TlPdF5 (space group P212121), wavelength: 193 | HSE06 | refractive index n at 193 nm from the HSE06 band structure: 2.48 | HSE06 birefringence at 193 nm: 0.151
α-mercury sulfide, wavelength: 193 | HSE06 | refractive index n at 193 nm from the HSE06 band structure: 2.09 | HSE06 birefringence at 193 nm: 0.157
LuBi3O6 (space group P21/c), wavelength: 193 | HSE06 | refractive index n at 193 nm from the HSE06 band structure: 2.70 | HSE06 birefringence at 193 nm: 0.175
NaNiF5 (space group P212121), wavelength: 193 | HSE06 | refractive index n at 193 nm from the HSE06 band structure: 1.91 | HSE06 birefringence at 193 nm: 0.339
CrTiNbO6 (space group P312), wavelength: 193 | HSE06 | refractive index n at 193 nm from the HSE06 band structure: 2.18 | HSE06 birefringence at 193 nm: 0.020
MnPdO4 (space group P21212), wavelength: 193 | HSE06 | refractive index n at 193 nm from the HSE06 band structure: 1.79 | HSE06 birefringence at 193 nm: 0.119
LiPdF5 (space group C2/c), wavelength: 193 | HSE06 | refractive index n at 193 nm from the HSE06 band structure: 1.96 | HSE06 birefringence at 193 nm: 0.728
Li3LuAt6 (space group C2/m), wavelength: 193 | HSE06 | refractive index n at 193 nm from the HSE06 band structure: 2.35 | HSE06 birefringence at 193 nm: 0.254